Calculations on Ca4 F15 H4 O8 Tm9 [P63mc] with r2SCAN yield a volume of 12.3 Å³ per atom.

With r2SCAN, we obtain for Al1 F6 N1 O1 Zn1 [C2/m] a bulk modulus of 54 GPa.

With r2SCANh, we obtain for Lu2W3O12 [Pbcn] a formation energy of -2.82 eV per atom.

Calculations on the (11-20) surface of MgBe7O8 (magnesium beryllium oxide) [P3m1] with r2SCAN yield an ionization potential of 6.80 eV.